r2SCAN run on a Si dangling bond (backed by three C) near the interface of nitrided SiO2 on the polar faces of 4H-SiC, 0.7 Å into the 4H-SiC from interface 1, the Si face, (0001), of 4H-SiC against nitrided SiO2, total charge 0, reaction: Si-H + H′2 → Si-H′ + HH′ (remark: one path at one site in one model; only H's modes are counted; the same calculation in HSE06 missed its lab check) finished: zero-point energy of the transition state minus that of the reactant state, with hydrogen = -0.030 eV, ΔE_ZPE‡ (forward, D) = -0.021 eV, zero-point vibrational energy correction to the reverse activation barrier, ordinary hydrogen (¹H) = -0.029 eV, zero-point contribution to the barrier of the back reaction with deuterium = -0.020 eV, ZPE correction to the reaction energy (H) = -0.001 eV, reaction-energy shift from zero-point motion for ²H = -0.001 eV
r2SCAN run on V_O defect in the interface region of a-HfO2 on a-InGaZnO4, 1.9 Å into the amorphous HfO2 from interface 1, total charge +1, reaction: H in the O vacancy → the vacancy + H on a nearby anion (remark: one path at one site in one model; only H's modes are counted; not checked against measurements) finished: zero-point energy of the transition state minus that of the reactant state, with hydrogen = -0.117 eV, ΔE_ZPE‡ (forward, D) = -0.083 eV, zero-point vibrational energy correction to the reverse activation barrier, ordinary hydrogen (¹H) = -0.221 eV, zero-point contribution to the barrier of the back reaction with deuterium = -0.157 eV, ZPE correction to the reaction energy (H) = 0.104 eV, reaction-energy shift from zero-point motion for ²H = 0.074 eV
r2SCAN run on regular Si-O bond near the interface of Al2O3 on Si(001), 0.0 Å into the Si from interface 1, the upper (001) face of Si against Al2O3, total charge 0, reaction: Si-O + H2 → Si-H + H-O (remark: one path at one site in one model; only H's modes are counted; not checked against measurements) finished: zero-point energy of the transition state minus that of the reactant state, with hydrogen = 0.045 eV, ΔE_ZPE‡ (forward, D) = 0.032 eV, zero-point vibrational energy correction to the reverse activation barrier, ordinary hydrogen (¹H) = -0.100 eV, zero-point contribution to the barrier of the back reaction with deuterium = -0.071 eV, ZPE correction to the reaction energy (H) = 0.146 eV, reaction-energy shift from zero-point motion for ²H = 0.103 eV
r2SCAN run on V_O defect in the interface region of a-SiO2 on a-InGaZnO4, 2.2 Å into the amorphous InGaZnO4 from interface 2, total charge +1, reaction: H in the O vacancy → the vacancy + H on a nearby anion (remark: one path at one site in one model; the products have a lower arrangement; only H's modes are counted; not checked against measurements) finished: zero-point energy of the transition state minus that of the reactant state, with hydrogen = -0.060 eV, ΔE_ZPE‡ (forward, D) = -0.043 eV, zero-point vibrational energy correction to the reverse activation barrier, ordinary hydrogen (¹H) = -0.183 eV, zero-point contribution to the barrier of the back reaction with deuterium = -0.129 eV, ZPE correction to the reaction energy (H) = 0.123 eV, reaction-energy shift from zero-point motion for ²H = 0.087 eV
r2SCAN run on Si dangling bond (Si₂O back-bonds) near the interface of SiO2 with Si0.75Ge0.25(001) strained to the Si lattice, 0.7 Å into the Si0.75Ge0.25 from interface 2, total charge +1, reaction: Si-H + H in a bond of the channel → bare Si + H2 (remark: one path at one site in one model; the H2 is bound to the site; only H's modes are counted; the same calculation in HSE06 missed its lab check) finished: zero-point energy of the transition state minus that of the reactant state, with hydrogen = -0.139 eV, ΔE_ZPE‡ (forward, D) = -0.099 eV, zero-point vibrational energy correction to the reverse activation barrier, ordinary hydrogen (¹H) = -0.132 eV, zero-point contribution to the barrier of the back reaction with deuterium = -0.093 eV, ZPE correction to the reaction energy (H) = -0.008 eV, reaction-energy shift from zero-point motion for ²H = -0.006 eV
r2SCAN run on three-coordinated Si defect (2 × Si, 1 × O neighbors) near the interface of Si(001) with a SiO2/HfO2 stack, SiO2 next to the Si, 0.5 Å into the Si from interface 4, the lower (001) face of Si against SiO2, total charge 0, reaction: Si-H + HCl → Si-Cl + H2 (remark: one path at one site in one model; only H's modes are counted, with one too many at the saddle; not checked against measurements) finished: zero-point energy of the transition state minus that of the reactant state, with hydrogen = -0.070 eV, ΔE_ZPE‡ (forward, D) = -0.049 eV, zero-point vibrational energy correction to the reverse activation barrier, ordinary hydrogen (¹H) = -0.019 eV, zero-point contribution to the barrier of the back reaction with deuterium = -0.013 eV, ZPE correction to the reaction energy (H) = -0.051 eV, reaction-energy shift from zero-point motion for ²H = -0.036 eV
r2SCAN run on a regular O atom near the interface of amorphous Al2O3 on amorphous InGaZn4O7, 2.6 Å into the amorphous InGaZn4O7 from interface 2, total charge +1, reaction: O-H → H on another O, sought towards the channel's middle (remark: one path at one site in one model; only H's modes are counted, with one too many at the saddle; not checked against measurements) finished: zero-point energy of the transition state minus that of the reactant state, with hydrogen = 0.009 eV, ΔE_ZPE‡ (forward, D) = 0.006 eV, zero-point vibrational energy correction to the reverse activation barrier, ordinary hydrogen (¹H) = 0.004 eV, zero-point contribution to the barrier of the back reaction with deuterium = 0.003 eV, ZPE correction to the reaction energy (H) = 0.005 eV, reaction-energy shift from zero-point motion for ²H = 0.004 eV
r2SCAN run on N vacancy close to the Si3N4/Al0.25Ga0.75N interface for the two polar orientations of Al0.25Ga0.75N, 1.5 Å into the amorphous Si3N4 from interface 1, the metal face, (0001), of Al0.25Ga0.75N against Si3N4, total charge +2, reaction: H in the N vacancy → the vacancy + H on a nearby anion (remark: one path at one site in one model; only H's modes are counted; not checked against measurements) finished: zero-point energy of the transition state minus that of the reactant state, with hydrogen = -0.091 eV, ΔE_ZPE‡ (forward, D) = -0.065 eV, zero-point vibrational energy correction to the reverse activation barrier, ordinary hydrogen (¹H) = -0.189 eV, zero-point contribution to the barrier of the back reaction with deuterium = -0.134 eV, ZPE correction to the reaction energy (H) = 0.098 eV, reaction-energy shift from zero-point motion for ²H = 0.069 eV
r2SCAN run on ordinary Ge–Ge bond in the vicinity of the interface of nitrided GeO2 with (001) germanium, 1.1 Å into the Ge from interface 2, total charge 0, reaction: among the atoms of Ge-Ge + HF, a step that breaks Ge-Ge and F-H and forms Ge-H, Ge-H and Ge-F (remark: one path at one site in one model; a more direct path may be much lower; only H's modes are counted; not checked against measurements) finished: zero-point energy of the transition state minus that of the reactant state, with hydrogen = -0.139 eV, ΔE_ZPE‡ (forward, D) = -0.098 eV, zero-point vibrational energy correction to the reverse activation barrier, ordinary hydrogen (¹H) = -0.050 eV, zero-point contribution to the barrier of the back reaction with deuterium = -0.036 eV, ZPE correction to the reaction energy (H) = -0.088 eV, reaction-energy shift from zero-point motion for ²H = -0.062 eV
r2SCAN run on a Si dangling bond (backed by one Ge, one O and one Si) near the interface of HfO2/SiO2 on Si0.75Ge0.25(001) strained to Si, 0.6 Å into the Si0.75Ge0.25 from interface 1, the upper (001) face of Si0.75Ge0.25 against SiO2, total charge 0, reaction: Si-H → H in one of that atom's back bonds (remark: one path at one site in one model; the end is hardly a minimum; only H's modes are counted, with one too many at the saddle; the same calculation in HSE06 missed its lab check) finished: zero-point energy of the transition state minus that of the reactant state, with hydrogen = -0.044 eV, ΔE_ZPE‡ (forward, D) = -0.031 eV, zero-point vibrational energy correction to the reverse activation barrier, ordinary hydrogen (¹H) = -0.014 eV, zero-point contribution to the barrier of the back reaction with deuterium = -0.010 eV, ZPE correction to the reaction energy (H) = -0.030 eV, reaction-energy shift from zero-point motion for ²H = -0.021 eV
r2SCAN run on a Si dangling bond (backed by three O) near the interface of SiO2 on Si(110), 4.3 Å into the amorphous SiO2 from interface 2, total charge 0, reaction: Si• + HF → Si-F + H (remark: one path at one site in one model; the released atom ends up bonded, not free; may include a change elsewhere in the stack; the reactants have a lower arrangement; only H's modes are counted, with one too many at the saddle; not checked against measurements) finished: zero-point energy of the transition state minus that of the reactant state, with hydrogen = -0.032 eV, ΔE_ZPE‡ (forward, D) = -0.023 eV, zero-point vibrational energy correction to the reverse activation barrier, ordinary hydrogen (¹H) = -0.039 eV, zero-point contribution to the barrier of the back reaction with deuterium = -0.028 eV, ZPE correction to the reaction energy (H) = 0.007 eV, reaction-energy shift from zero-point motion for ²H = 0.005 eV
r2SCAN run on V_O defect in the interface region of a-HfO2 on a-InGa3Zn2O8, 2.5 Å into the amorphous InGa3Zn2O8 from interface 1, total charge +2, reaction: H in the O vacancy + H on a nearby anion → the vacancy + H2 (remark: one path at one site in one model; only H's modes are counted; not checked against measurements) finished: zero-point energy of the transition state minus that of the reactant state, with hydrogen = -0.120 eV, ΔE_ZPE‡ (forward, D) = -0.085 eV, zero-point vibrational energy correction to the reverse activation barrier, ordinary hydrogen (¹H) = -0.035 eV, zero-point contribution to the barrier of the back reaction with deuterium = -0.025 eV, ZPE correction to the reaction energy (H) = -0.085 eV, reaction-energy shift from zero-point motion for ²H = -0.060 eV